Computed values

Compound; Symmetry; Method; Result
CsPtBi; P213; r2SCAN; "density 8.47 g/cm³; cohesive energy 3.28 eV/atom; states at Fermi level 0.23 per eV per atom"
CaMgPb; Pnma; PBE; "density 5.29 g/cm³; energy above competing phases -94 meV/atom; cohesive energy 2.56 eV/atom; states at Fermi level 0.14 per eV per atom"
Cs3NiO2(O2)2; C2; r²SCAN+U; "density 3.96 g/cm³; energy above competing phases 38 meV/atom"
SnAs2S5; C2; PBE; "density 2.30 g/cm³; energy above competing phases 46 meV/atom; cohesive energy 3.24 eV/atom"